First-principles data

R-3m RbDyS2(10-14)/F-43m YNiSb(110); r2SCAN+rVV10 with HSE06 band edges (remark: 4f levels left out); VBO (RbDyS2 − YNiSb): -2.41 eV; CBO (RbDyS2 − YNiSb): 0.33 eV
Fm-3m Au(111)/Cmc2_1 Si2N2O(010) interface; r2SCAN+rVV10 with HSE06 band edges (remark: this method failed a lab check: a barrier's change between two metals on one substrate); n-type Schottky barrier height: 4.63 eV; p-type Schottky barrier height: 2.02 eV
Fm-3m Tl2PtCl6(100)/P6_3/mmc LiO(10-12); r2SCAN+rVV10 with HSE06 band edges; VBO (Tl2PtCl6 − LiO): -1.27 eV; CBO (Tl2PtCl6 − LiO): -3.07 eV
PtCoO2(01−12) (delafossite structure)/Al3Sc(111) interface; r2SCAN+rVV10; equilibrium interfacial distance d_0: 1.50 Å
AlGaN2(10-10) covered by YAg; r2SCAN; interface energy: -0.30 J/m²
C2/m CuAl(001)/Pm-3m ScPt3(100) stack; r2SCAN+rVV10; work of separation W_sep: 5.08 J/m²; minimum distance across the interface d_min: 2.46 Å; ΔΦ (CuAl relative to ScPt3): -1.30 eV
Hf-terminated SrHfO3(010) (orthorhombic perovskite structure)/Mg(0001) interface; r2SCAN+rVV10 with HSE06 band edges; n-type Schottky barrier height: 1.48 eV
Cmce Ba2PdF6(100)/Fm-3m GeTe(100) stack; r2SCAN+rVV10; work of separation W_sep: 0.58 J/m²; minimum distance across the interface d_min: 2.11 Å; interfacial dipole energy: -0.04 eV
MoNi4 on SiGe(110); r2SCAN with HSE06 band edges (remark: this method failed its lab check); n-type Schottky barrier height: 0.54 eV; p-type Schottky barrier height: 0.49 eV
amorphous La0.8Zr0.2O1.6/Si3Ge interface; r2SCAN with hybrid band edges (remark: a learned potential made the glass; this method failed its lab check); electron injection barrier: 2.069 eV; hole injection barrier: 2.49 eV
Pm-3m HfIr3(100)/Fm-3m LaP(100) stack; r2SCAN+rVV10 (remark: this method failed a lab check: work of separation); work of separation W_sep: 3.22 J/m²
P4/nmm LaOF(100)/Im-3m Ta(110) stack; r2SCAN+rVV10 (remark: this method missed its lab check); zero-frequency relative permittivity of the film in the normal direction: 15.0
I4/mmm Pt2Si(101)/P4/mmm MnPt(110) stack; r2SCAN+rVV10; work of separation W_sep: 3.01 J/m²; minimum distance across the interface d_min: 2.49 Å; ΔΦ (Pt2Si relative to MnPt): 0.61 eV
6H-SiC(0001) covered by NiBi2; r2SCAN; interface energy: 1.08 J/m²
I-42d ZnSnP2(101)/I-42d CdSiAs2(101), fit 2; HSE06 (remark: not checked against measurements); VBO (ZnSnP2 − CdSiAs2): -0.19 eV; CBO (ZnSnP2 − CdSiAs2): 0.07 eV
Pmmn Cu3Al(100)/C2/m ZnV2O6(001) stack; r2SCAN+rVV10 (remark: this method failed a lab check: work of separation); work of separation W_sep: 1.00 J/m²
Pmmn Cu3Sn(001)/I4/mmm Bi2O2Se(112) stack; r2SCAN+rVV10 (remark: this method failed a lab check: work of separation); work of separation W_sep: 0.83 J/m²
MgO(001) (rock salt structure)/Hf(0001) interface; r2SCAN+rVV10; equilibrium interfacial distance d_0: 2.57 Å
B-terminated TiB2(0001) (aluminium diboride structure)/Pb(111) interface; r2SCAN+rVV10; work of separation W_sep: 2.15 J/m²; W_ad (capped at 2γ_metal): 0.93 J/m²; contact angle (CA): 0 degrees; equilibrium interfacial distance d_0: 2.43 Å
Pm-3n Mo3Ge(110)/Immm RbO(001) stack; r2SCAN+rVV10 (remark: this method failed a lab check: work of separation); work of separation W_sep: 0.51 J/m²
R-3m Sb(0001)/P-6m2 NbN(10-11) stack; r2SCAN+rVV10; work of separation W_sep: 2.22 J/m²; minimum distance across the interface d_min: 2.88 Å; ΔΦ (Sb relative to NbN): 0.84 eV
I-42d CdSnAs2(110)/I-42d AgInSe2(110); r2SCAN+rVV10 with HSE06 band edges (remark: not checked against measurements); VBO (CdSnAs2 − AgInSe2): 0.54 eV; CBO (CdSnAs2 − AgInSe2): -0.16 eV
O-terminated diamond(111) covered by Nb3Sn; r2SCAN; interface energy: -3.72 J/m²
InAlAs2(001) covered by YCu5; r2SCAN; interface energy: 0.13 J/m²